First-principles data

## orthorhombic ordered Sr₀.₂₅Ca₀.₇₅Te [Cmmm, #65], Ca antisite on the Sr site, in the growth regime where the defect forms most readily
r²SCAN+rVV10 with HSE06 band edges results
defect formation energy at mid-gap: -0.06 eV

## α-quartz SiO₂, C-for-Si substitution paired with interstitial Na
hybrid DFT (HSE06) results
remark: C_Si–Na_i can rearrange into a lower defect
spin magnetic moment in the +2 charge state: 1 μB
spin magnetic moment in the +1 charge state: 0 μB
spin magnetic moment in the 0 charge state: 1 μB

## cubic MgS (magnesium sulfide) [F-43m, #216], S self-interstitial
DD-RSH-CAM results
ε(3+/2+) − E_v: 0.24 eV
E_c − ε(3+/2+): 5.36 eV
ε(2+/0) − E_v: 1.56 eV
E_c − ε(2+/0): 4.04 eV
ε(0/2-) − E_v: 4.61 eV
E_c − ε(0/2-): 0.99 eV

## Cs2SiAs2 [Ibam], (110) surface, ending in Cs over As
r²SCAN+rVV10 results
remark: The ionisation energy lies outside the usual range, so it may be wrong
change in distance of the outermost Cs atoms from the slab midplane on relaxation: -0.12 angstrom

## rhombohedral NaInS₂ (sodium indium sulfide) [R-3m, #166], (10-11) facet, outermost layer a half layer of Na, subsurface S, from the bulk band edges
DFT (r2SCAN) results
VBM depth below vacuum: 5.40 eV

## orthorhombic Sr₃CuFe₂O₈ (strontium copper iron oxide) [Pmmm, #47], (010) facet, outermost layer CuFe₂O₅, subsurface Sr₃O₃ and, on the other side, outermost layer Sr₃O₃, subsurface CuFe₂O₅
DFT (r2SCAN) results
γ_avg: 1.13 J m-2
mean surface stress (f_xx + f_yy)/2 (tension positive): 2.5 N/m

## hexagonal CaCuAs (calcium copper arsenide) [P6₃/mmc, #194], interstitial H
hybrid DFT (HSE06) results
ε(0/-) − E_v: 0.00 eV
E_c − ε(0/-): 0.52 eV

## Ir3Si4 [Pnma], dilute Ga solute
DFT (r2SCAN) results
remark: it replaces Si
solution energy referenced to the solute chemical potential at saturation: -0.28 eV
volume change: 1.4 Å³ per solute atom

## AgBi3Te5 [C2/m], Te vacancy, site 4i at 0.34 0 0.76
DD-RSH-CAM results
remark: further charges may be stable
ε(2+/0) − E_v: 0.16 eV
E_c − ε(2+/0): 0.38 eV

## orthorhombic Sb₂Se₃, Te-for-Sb substitution, direct coordinates 0.03 0.25 0.17, Wyckoff symbol 4c
r²SCAN+rVV10 with HSE06 band edges results
remark: further charges may be stable
emission linewidth at room temperature for hole capture by the -1 charge state: 0.29 eV

## orthorhombic Zn₂SiO₅ (100) [Imm2, #44], outermost layer 2 Zn, subsurface 2 O
DFT (r2SCAN) results
change in distance of the outermost Zn atoms from the slab midplane on relaxation: -1.45 angstrom

## orthorhombic FeAl₆ intermetallic [Cmcm, #63]
DFT (r2SCAN) results
ΔH_f: -0.13 eV atom⁻¹

## hexagonal Ca₃AgAl₃Ge₂ (calcium silver aluminum germanide) [P-62m, #189], (11-21) facet, outermost layer a half layer of AgAl, subsurface 2 Ge and, on the other side, outermost layer a half layer of AgAl, subsurface Ca
DFT (r2SCAN) results
γ_avg: 1.05 J m-2
mean surface stress (f_xx + f_yy)/2 (tension positive): 0.7 N/m

## tetragonal TbNi₂B₂C (101) [I4/mmm, #139], outermost layer a half layer of Tb, subsurface Ni
DFT (r2SCAN) results
work function Φ: 2.57 eV

## orthorhombic CuScSb₂S₅ [Cmc2₁, #36], interstitial H, in the growth regime where the defect forms most readily
r²SCAN+rVV10 with HSE06 band edges results
formation energy in the +1 charge state with the Fermi level at the valence band maximum: 0.48 eV
formation energy in the -1 charge state with the Fermi level at the valence band maximum: 2.52 eV

## melilite-type Ba₂CoSi₂O₇, neutral Si vacancy, silicon chemical potential at its upper limit
r²SCAN+U results
ΔM_net: 0.0 μB

## triclinic V₃TeI₄Br₃ [P1, #1]
hybrid DFT (HSE06) results
theoretical monolayer bandgap E_g: 1.50 eV

## trigonal Sr₃Cr₂MoO₉ (strontium chromium molybdenum oxide) [P-3m1, #164], (10-11) facet, outermost layer a half layer of SrO, subsurface CrO₂, SrO and MoO₂, from the bulk band edges
r²SCAN+U results
conduction band minimum below the vacuum level: 3.16 eV

## Ba₂Y₀.₇₅Tm₀.₂₅RuO₆ [Fm-3m, #225], disordered solid solution
DFT (r2SCAN) results
average nearest-neighbor distance d(Y–O): 2.22 angstrom
average nearest-neighbor distance d(Tm–O): 2.19 angstrom

## Fe5Si [P-3m1], (0001) surface, ending in half a plane of Fe over Si
DFT (r2SCAN) results
work function Φ: 4.12 eV

## monoclinic BaLaBS₄ (10-1) [P2₁/m, #11], outermost layer B, subsurface S
DFT (r2SCAN) results
azimuthally averaged tensile surface stress: 0.8 N/m

## cubic UV₂Al₂₀ intermetallic [Fd-3m, #227], (111) facet, outermost layer 3 Al, subsurface 3 Al and 6 Al
DFT (r2SCAN) results
work function Φ: 4.45 eV

## InAlSb2 [P-4m2], (001) surface, ending in half a plane of In over Sb, from the bulk band edges
r²SCAN+rVV10 results
VBM depth below vacuum: 4.57 eV

## MnIr₀.₅Rh₀.₅ [Pm-3m, #221], disordered solid solution
DFT (r2SCAN) results
mean absolute spin magnetic moment within Mn atomic spheres: 3.80 μB
mean absolute spin magnetic moment within Rh atomic spheres: 0.19 μB
mean absolute spin magnetic moment within Ir atomic spheres: 0.11 μB